Calculated properties

Ba3 S6 Ti2 in I4/mmm ((001)-plane biaxial strain: -0.5%) was studied in GGA-PBEsol, where its calculated band gap equals 0.00 eV.
Within GGA-PBEsol, CdZr in P4/nmm is found to have a density of states within about 0.2 eV of the Fermi level of 0.704 states/eV per atom, a mean Fermi velocity of 4.153 10⁵ m/s, a Drude plasma energy (mean over directions) of 4.762 eV, a Drude plasma energy (in the basal plane) of 4.922 eV, a Drude plasma energy (along c) of 4.424 eV and a resistivity times mean free path, ρλ (mean over directions) of 12.42 10⁻¹⁶ Ω m².